Crystal, System, Method, Remark, Energy relative to the polar orthorhombic Pca2_1 phase [meV per formula unit]
"HfO₂ in the monoclinic P21/c structure, Si content 3.12% of cation sites, uncompensated oxygen-vacancy content 3.12% of oxygen sites", "stress-free, one quasi-random Hf31SiO62 cell", HSE06 on r²SCAN+rVV10 geometries, not checked against measurements, -87.3